amorphous In-Ga-O with In:Ga = 1:2, Ga atom (with a share of the trapped electrons; neighbours O at 1.91, 1.98, 2.08 and 2.10 Å; nearest metal In at 2.75 Å; 1.63 Å from the defect) at an O vacancy holding one H (charge -1; as H on metal; the missing O was bonded to 1 In and 2 Ga; nearest metals Ga at 1.6 Å, In at 1.7 Å, Ga at 2.1 Å, Ga at 3.2 Å and Ga at 3.8 Å) / r2SCAN meta-GGA (remark: not checked against measurements; a learned potential made the glass; metals trap two of the electrons, and in HSE06 such forms are almost never as stable as charge +1; without the cell's charged background, about 0.2 eV higher per unit of positive charge; with the core hole its sign may differ) / initial-state Ga 1s core-level binding energy shift relative to the Ga average in the defect-free film 0.29 eV / Ga 1s BE shift (initial state only, same atom, defective minus pristine) 0.07 eV
amorphous In-Ga oxide (In:Ga = 1:5), Ga atom (bonded to 4 O; 3.19 Å from the defect) at interstitial H (charge +1; as a hydroxyl; nearest metals Ga at 2.5 Å, Ga at 2.6 Å, In at 2.7 Å, Ga at 3.2 Å and Ga at 3.4 Å) / r2SCAN meta-GGA (remark: not checked against measurements; a learned potential made the glass; includes a lasting rearrangement of the glass; without the cell's charged background, about 0.2 eV higher per unit of positive charge; with the core hole its sign may differ) / initial-state Ga 1s core-level binding energy shift relative to the Ga average in the defect-free film -0.45 eV / Ga 1s BE shift (initial state only, same atom, defective minus pristine) 0.06 eV
amorphous mixed oxide of indium, gallium and zinc in the atomic proportions 1:4:1, Ga atom (bonded to 4 O; 2.15 Å from the defect) at an O vacancy (charge +2; the missing O was bonded to 2 Ga and 1 Zn; nearest metals Ga at 2.2 Å, Zn at 2.5 Å, Ga at 2.9 Å, Ga at 3.0 Å and Ga at 3.2 Å) / r2SCAN meta-GGA (remark: not checked against measurements; a learned potential made the glass; includes a lasting rearrangement of the glass; without the cell's charged background, about 0.2 eV higher per unit of positive charge; with the core hole its sign may differ) / initial-state Ga 1s core-level binding energy shift relative to the Ga average in the defect-free film 0.50 eV / Ga 1s BE shift (initial state only, same atom, defective minus pristine) 0.10 eV
amorphous Ga-Zn oxide (Ga:Zn = 1:1), Ga atom (with a share of the trapped electrons; neighbours O at 1.89, 1.93 and 1.98 Å; nearest metal Ga at 2.54 Å; 1.55 Å from the defect) at an O vacancy (charge 0; the missing O was bonded to 2 Ga and 1 Zn; nearest metals Ga at 1.5 Å, Ga at 1.7 Å, Zn at 2.5 Å, Ga at 3.5 Å and Ga at 3.8 Å) / r2SCAN meta-GGA (remark: not checked against measurements; a learned potential made the glass; with the core hole its sign may differ) / initial-state Ga 1s core-level binding energy shift relative to the Ga average in the defect-free film 0.47 eV / Ga 1s BE shift (initial state only, same atom, defective minus pristine) 0.27 eV
amorphous Ga-Zn-O with Ga:Zn = 1:2, Ga atom (bonded to 5 O; 3.73 Å from the defect) at interstitial H (charge -1; as H on metal; nearest metals Zn at 1.6 Å, Ga at 2.9 Å, Zn at 3.0 Å, Zn at 3.2 Å and Ga at 3.4 Å) / r2SCAN meta-GGA (remark: not checked against measurements; a learned potential made the glass; usually not the lowest form at this charge; without the cell's charged background, about 0.2 eV higher per unit of positive charge; with the core hole its sign may differ) / initial-state Ga 1s core-level binding energy shift relative to the Ga average in the defect-free film 0.23 eV / Ga 1s BE shift (initial state only, same atom, defective minus pristine) -0.20 eV
amorphous mixed oxide of indium, gallium and zinc in the atomic proportions 2:3:1, Ga atom (bonded to 4 O; 3.90 Å from the defect) at an O vacancy holding one H (charge -1; as H on metal; the missing O was bonded to 1 In and 2 Ga; nearest metals In at 1.8 Å, Ga at 1.8 Å, Ga at 2.4 Å, Zn at 2.8 Å and In at 2.9 Å) / r2SCAN meta-GGA (remark: not checked against measurements; a learned potential made the glass; metals trap two of the electrons, and in HSE06 such forms are almost never as stable as charge +1; without the cell's charged background, about 0.2 eV higher per unit of positive charge; with the core hole its sign may differ) / initial-state Ga 1s core-level binding energy shift relative to the Ga average in the defect-free film 0.07 eV / Ga 1s BE shift (initial state only, same atom, defective minus pristine) 0.01 eV
amorphous Ga-Zn-O with Ga:Zn = 5:1, Ga atom (bonded to 4 O; 3.97 Å from the defect) at interstitial H (charge -1; as a hydroxyl; nearest metals Ga at 2.4 Å, Ga at 2.5 Å, Zn at 2.8 Å, Ga at 2.9 Å and Ga at 3.0 Å) / r2SCAN meta-GGA (remark: not checked against measurements; a learned potential made the glass; metals trap two of the electrons; includes a lasting rearrangement of the glass; without the cell's charged background, about 0.2 eV higher per unit of positive charge; with the core hole its sign may differ) / initial-state Ga 1s core-level binding energy shift relative to the Ga average in the defect-free film 0.18 eV / Ga 1s BE shift (initial state only, same atom, defective minus pristine) -0.21 eV
amorphous Ga-Zn oxide (Ga:Zn = 2:1), Ga atom (bonded to 4 O; 3.66 Å from the defect) at an O vacancy (charge 0; the missing O was bonded to 2 Ga and 1 Zn; nearest metals Ga at 1.2 Å, Ga at 1.5 Å, Zn at 2.7 Å, Ga at 3.5 Å and Zn at 3.6 Å) / r2SCAN meta-GGA (remark: not checked against measurements; a learned potential made the glass; includes a lasting rearrangement of the glass; with the core hole its sign may differ) / initial-state Ga 1s core-level binding energy shift relative to the Ga average in the defect-free film 0.41 eV / Ga 1s BE shift (initial state only, same atom, defective minus pristine) 0.26 eV
amorphous In-Ga oxide (In:Ga = 2:1), Ga atom (bonded to 6 O; 2.55 Å from the defect) at interstitial H (charge -1; as a hydroxyl; nearest metals Ga at 2.6 Å, In at 2.7 Å, In at 2.7 Å, In at 2.8 Å and Ga at 3.0 Å) / r2SCAN meta-GGA (remark: not checked against measurements; a learned potential made the glass; it may ionize in a larger cell; metals trap two of the electrons, and in HSE06 such forms are almost never as stable as charge +1; without the cell's charged background, about 0.2 eV higher per unit of positive charge; with the core hole its sign may differ) / initial-state Ga 1s core-level binding energy shift relative to the Ga average in the defect-free film -0.04 eV / Ga 1s BE shift (initial state only, same atom, defective minus pristine) 0.26 eV
amorphous In-Ga oxide (In:Ga = 1:1), Ga atom (bonded to 4 O; 3.89 Å from the defect) at an O vacancy holding two H (charge +2; as one H on metal and a hydroxyl; the missing O was bonded to 3 In and 1 Ga; nearest metals In at 2.0 Å, In at 2.2 Å, Ga at 2.4 Å, In at 2.8 Å and In at 3.8 Å) / r2SCAN meta-GGA (remark: not checked against measurements; a learned potential made the glass; without the cell's charged background, about 0.2 eV higher per unit of positive charge; with the core hole its sign may differ) / initial-state Ga 1s core-level binding energy shift relative to the Ga average in the defect-free film -0.06 eV / Ga 1s BE shift (initial state only, same atom, defective minus pristine) -0.02 eV
amorphous mixed oxide of indium, gallium and zinc in the atomic proportions 2:1:3, Ga atom (bonded to 5 O; 2.66 Å from the defect) at an O vacancy with one H 3.6 Å away (charge -1; as H on metal; the missing O was bonded to 1 In, 2 Ga and 1 Zn; the metals nearest to the vacant site are Ga at 1.3 Å, In at 1.7 Å, Zn at 2.7 Å, Ga at 3.1 Å and Zn at 3.3 Å) / r2SCAN meta-GGA (remark: not checked against measurements; a learned potential made the glass; metals trap two of the electrons, and in HSE06 such forms are almost never as stable as charge +1; without the cell's charged background, about 0.2 eV higher per unit of positive charge; with the core hole its sign may differ) / initial-state Ga 1s core-level binding energy shift relative to the Ga average in the defect-free film -0.30 eV / Ga 1s BE shift (initial state only, same atom, defective minus pristine) -0.21 eV
amorphous Ga₂O₃ (a-Ga₂O₃), Ga atom (bonded to 3 O; to 4 O without the defect; 2.56 Å from the defect) at an O vacancy (charge +2; the missing O was bonded to 3 Ga; nearest metals Ga at 2.4 Å, Ga at 2.5 Å, Ga at 2.7 Å, Ga at 3.1 Å and Ga at 3.7 Å) / r2SCAN meta-GGA (remark: not checked against measurements; a learned potential made the glass; includes a lasting rearrangement of the glass; without the cell's charged background, about 0.2 eV higher per unit of positive charge; with the core hole its sign may differ) / initial-state Ga 1s core-level binding energy shift relative to the Ga average in the defect-free film 0.82 eV / Ga 1s BE shift (initial state only, same atom, defective minus pristine) 0.65 eV